First-principles data

At the PBE+D3(BJ) level, Sb2Se3 (Pnma, no. 62) (uniaxially strained by -4.5% along [001], zero transverse strain) shows a ⟨dNN⟩ of 2.707 Å, a distance from selenium to the closest atom in its first coordination shell of 2.664 Å and a longest Se–neighbour distance in the first coordination sphere of 2.769 Å.
At the DFT (PBEsol) level, CaNbO3 (calcium niobium oxide) (Pm-3m, no. 221) (in the CaTiO3 lattice) shows a ⟨dNN⟩ of 2.081 Å and a mean bond length between the Nb site and its 6 nearest neighbours of 1.922 Å.